Simulation summary

## AgIrMg3 [Cmcm, #63], 193Ir Mössbauer spectroscopy
r²SCAN results
Ir quadrupole splitting: -1.29 mm/s
electric field gradient Vzz at Ir: -8.33 ×10²¹ V/m²
quadrupole asymmetry parameter for iridium: 0.15

## clinopyroxene CaGe2O6Zn, Al_Zn, Δμ at the growth limit of lowest defect ΔHf
r2SCAN with HSE06 band edges results
remark: further charges may be stable
midgap formation energy: -0.38 eV

## Ba4Ga3Pt [Pmm2, #25]
r²SCAN results
electric field gradient Vzz at Pt: -16.1 ×10²¹ V/m²
quadrupole asymmetry parameter for platinum: 0.12

## AuCaScTe3 [P2_1/m, #11]
r2SCAN+rVV10 results
absolute value of the nuclear quadrupole coupling constant of gold: 145 MHz
highest Au NQR frequency: 77.2 MHz

## InAs–a-Ti0.8Sc0.2O1.9 interface
r²SCAN results
remark: a learned potential made the glass; this method failed its lab check
insulator mass density ρ: 3.449 g/cc
ion-clamped dielectric constant of the insulator: 4.668

## RuSe6Ti3 [R-3, #148]
r2SCAN with spin–orbit coupling results
magnetocrystalline anisotropy energy per unit volume: 0.044 MJ/m³
MAE: 0.018 meV per magnetic atom

## CoMn2Ti3 [P4/mmm, #123]
r2SCAN with spin–orbit coupling results
magnetocrystalline anisotropy energy per unit volume: -0.24 MJ/m³
MAE: -0.039 meV per magnetic atom

## Co2Ir9Ru [P4/mmm, #123]
r2SCAN with spin–orbit coupling results
orbital moment of Co for a-axis magnetisation: 0.077 μB
Co orbital magnetic moment (spin quantization axis along c): 0.062 μB
Ru orbital magnetic moment (spin quantization axis along c): 0.007 μB

## BiEuO6Ra2 [C2/m, #12]
r²SCAN results
magnetic moment per atom: 0.0 Bohr magnetons per atom

## AgO4VZn [I-4, #82], F_O, chemical potentials set by the host's decomposition products
r2SCAN with HSE06 band edges results
ΔEf(q = +1) with the Fermi energy at the VBM: -0.67 eV

## CrP3O9 (chromium(III) metaphosphate) [P2_1/c, #14], for T = 600 K
r2SCAN+U results
median mean free path Λ of thermal energy carriers: 4.6 nm
v_median of heat-carrying phonons: 2.6 km/s
median relaxation time of heat-carrying phonons: 2.1 ps

## Sr4PS2 [Cmcm]
HSE results
calculated minimum direct band gap: 0.65 eV

## a-Sb29Se71
r2SCAN with HSE06's shift results
calculated Tauc gap: 1.429 eV
n (λ = 1550 nm): 3.032

## Au (gold) [I4/mmm, #139], 197Au Mössbauer spectroscopy
r²SCAN results
Au quadrupole splitting: -0.50 mm/s
electric field gradient Vzz at Au: -4.67 ×10²¹ V/m²
quadrupole asymmetry parameter for gold: 0.00

## AlC2Ta3 [P6_3/mmc, #194]
r2SCAN with spin–orbit coupling results
remark: The undoped crystal's own electrons and holes change the coefficient by 10 μV/K or more up to 10²⁰ per cm³ at 300 K, up to 10²¹ at 600 K and up to 10²¹ at 900 K, and the second set's often at heavier doping and lower temperature too. Those values, of which some even have their sign reversed, hang on the overlap, and on giving electrons and holes the same relaxation time. r2SCAN can close a real gap. HSE06 gives these bands no gap
undoped electrical conductivity over relaxation time along the c axis at 300 K: 28 ×10¹⁸ per Ω m s
undoped electrical conductivity over relaxation time along the c axis at 600 K: 36 ×10¹⁸ per Ω m s
undoped electrical conductivity over relaxation time along the c axis at 900 K: 45 ×10¹⁸ per Ω m s

## MnAl (manganese aluminum) [Pnma, #62]
r2SCAN with spin–orbit coupling results
Mn orbital magnetic moment (spin quantization axis along b): 0.016 μB
orbital moment of Mn for a-axis magnetisation: 0.014 μB

## HfMo2O8 [P-31c], Nb on Hf's site, site 4f at 1/3 2/3 0.03, in the growth that favours it most
r2SCAN+rVV10 with HSE06 band edges results
midgap formation energy: -0.37 eV

## Mn2Te4Zr [C2/m, #12]
r2SCAN with spin–orbit coupling results
orbital moment μL of Mn for spins parallel to [0.09 0 1]: 0.040 μB
Mn orbital magnetic moment (spin quantization axis along b): 0.032 μB

## CrF6K [R-3, #148]
GW (G0W0@r2SCAN) results
calculated electronic band gap: 2.9 eV

## Ba2NiZn2 [R-3m]
r²SCAN results
Ba-5d N(EF) per eV per Ba atom: 0.78
Ni-3d N(EF) per eV per Ni atom: 0.54
Zn-3d N(EF) per eV per Zn atom: 0.013

## Al2BaO7Sb2 [R32, #155]
r²SCAN results
one-dimensional r.m.s. amplitude of vibration of barium atoms at 298 K: 0.109 Å
one-dimensional r.m.s. amplitude of vibration of aluminum atoms at 298 K: 0.092 Å
one-dimensional r.m.s. amplitude of vibration of antimony atoms at 298 K: 0.096 Å
one-dimensional r.m.s. amplitude of vibration of oxygen atoms at 298 K: 0.121 Å

## Bi3Ga5O12 [Ia-3d, #230], vanadium atom occupying a Ga lattice site, 24d: 0.38, 0, 0.25
r2SCAN with HSE06 band edges results
remark: further charges may be stable
classical energy barrier for hole capture by multiphonon emission at charge +1: 0.52 eV

## MgCdO2 [Cm]
r²SCAN results
one-dimensional r.m.s. amplitude of vibration of magnesium atoms at 0 K: 0.051 Å
one-dimensional r.m.s. amplitude of vibration of cadmium atoms at 0 K: 0.041 Å
one-dimensional r.m.s. amplitude of vibration of oxygen atoms at 0 K: 0.056 Å

## Sr2PdPt2 [Immm]
r²SCAN results
electric field gradient Vzz at Pt: 28.1 ×10²¹ V/m²
quadrupole asymmetry parameter for platinum: 0.87

## Ag3Sn4Sr2Zn [P-4m2, #115]
r²SCAN results
AU: 0.91

## CrK3Se6Y2 [C2/m, #12]
r2SCAN with spin–orbit coupling results
magnetocrystalline anisotropy energy per unit volume: 0.0012 MJ/m³
MAE: 0.0024 meV per magnetic atom

## film of ZnGeAs2 (110) [I-42d] on SiGe (110) [F-43m]
r2SCAN+rVV10 with dielectric-dependent hybrid r2SCAN band edges results
remark: not checked against measurements
valence band offset of ZnGeAs2 with respect to SiGe: -0.18 eV
conduction band offset of ZnGeAs2 with respect to SiGe: -0.22 eV

## Mg2Co12P7 [P-6]
r²SCAN results
magnon stiffness constant D: 430 meV Å²
exchange stiffness: 3.0 pJ/m

## Ba3Te2O9 [P63/mmc], La on Ba's site, site 2c at 1/3 2/3 0.25, in the growth that favours it most
r2SCAN with HSE06 band edges results
midgap formation energy: 0.36 eV

## LaPRh [I4_1md, #109]
r²SCAN results
La c-axis RMS displacement at 298 K: 0.088 Å
rms thermal displacement of La atoms normal to the c axis at 298 K: 0.086 Å
Rh c-axis RMS displacement at 298 K: 0.086 Å
rms thermal displacement of Rh atoms normal to the c axis at 298 K: 0.089 Å
P c-axis RMS displacement at 298 K: 0.080 Å
rms thermal displacement of P atoms normal to the c axis at 298 K: 0.089 Å

## FeMoNiPt [I-4m2, #119]
r2SCAN with spin–orbit coupling results
magnetocrystalline anisotropy energy per unit volume: 0.28 MJ/m³
MAE: 0.093 meV per magnetic atom
anisotropy field: 1.3 T
magnetic hardness parameter: 1.10
theoretical limit of the magnetic energy product (BH)_max: 58 kJ/m³

## Nb3Ge on Ga2AsSb(001)
r2SCAN with HSE06 band edges results
remark: this method failed its lab check
barrier height ΦBn: 0.22 eV
barrier height ΦBp: 0.19 eV